First-principles data

- AgHg2InSe4 (space group Cm): Boltzmann equation in r²SCAN+rVV10 mean phonon Γ/ω (r2SCAN+vdW, 300 K) 11.8 %
- Ca<sub>3</sub>Bi<sub>2</sub>Te<sub>6</sub> (space group R-3m): Boltzmann equation in r²SCAN+rVV10 mean phonon Γ/ω (r2SCAN+vdW, 300 K) 1.5 %, directionally averaged lattice thermal conductivity κ<sub>L</sub> at room temperature from the r2SCAN phonon BTE 1.95 W/(m K)
- RbLiMnTe2 (space group I-4m2): Boltzmann equation in r²SCAN+rVV10 mean phonon Γ/ω (r2SCAN+vdW, 300 K) 2.0 %
- Tl<sub>2</sub>Hg<sub>3</sub>Te<sub>4</sub> (space group C2/c): Boltzmann equation in r²SCAN+rVV10 mean phonon Γ/ω (r2SCAN+vdW, 300 K) 8.8 %